DFT results

CrIn₂Se₄ [Imma, #74], neutral In-on-Cr antisite defect, 28-site supercell by r2SCAN => mean outward NN displacement Δr around the defect 0.130 Å, maximum host-atom displacement 0.144 Å
BaCuGa₄Pt₂ [R3̄m, #166], neutral Ba vacancy, 32-site supercell by r2SCAN => mean outward NN displacement Δr around the defect -0.181 Å, maximum host-atom displacement 0.351 Å
AsGa₄InSb₄ [Cm, #8], neutral Ga vacancy (site 1 of 4), 30-site supercell by r2SCAN => mean outward NN displacement Δr around the defect -0.297 Å, maximum host-atom displacement 0.405 Å
GaIn₅Mg₄ [P1̄, #2], neutral In vacancy (next to 1 Ga, 4 In and 7 Mg), 30-site supercell by r2SCAN => mean outward NN displacement Δr around the defect -0.066 Å, maximum host-atom displacement 0.244 Å
Al₅AsP₄ [Cm, #8], neutral As-on-P antisite defect (site 1 of 4), 50-site supercell by HSE06 => mean outward NN displacement Δr around the defect 0.061 Å, maximum host-atom displacement 0.063 Å
Mg₄O₈SiSn [P3m1, #156], neutral Mg vacancy (site 2 of 2), 42-site supercell by HSE06 => mean outward NN displacement Δr around the defect 0.144 Å, maximum host-atom displacement 0.180 Å
CdPbSe₄Sn₂ [P2/m, #10], neutral Sn vacancy (site 2 of 2), 32-site supercell by r2SCAN => mean outward NN displacement Δr around the defect 0.005 Å, maximum host-atom displacement 0.263 Å
O₈TiZr₃ [I4̄2m, #121], neutral O vacancy (3-fold site), 24-site supercell by r2SCAN => mean outward NN displacement Δr around the defect -0.022 Å, maximum host-atom displacement 0.200 Å
Al₃AuZr₂ [R3̄m, #166], neutral Au vacancy, 48-site supercell by r2SCAN => mean outward NN displacement Δr around the defect -0.084 Å, maximum host-atom displacement 0.102 Å
Ca5Ag3 [Fmmm], neutral Ag vacancy (10-fold site), 32-atom cell by r2SCAN => mean outward NN displacement Δr around the defect 0.070 Å, maximum host-atom displacement 0.090 Å
Nb₁₄PtSn [Cmmm, #65], neutral Nb vacancy (site 3 of 6), 32-site supercell by r2SCAN => mean outward NN displacement Δr around the defect -0.014 Å, maximum host-atom displacement 0.059 Å
In5GaAs3Sb3 [P3m1], neutral In vacancy (site 5 of 5), 36-atom cell by r2SCAN => mean outward NN displacement Δr around the defect -0.675 Å, maximum host-atom displacement 2.441 Å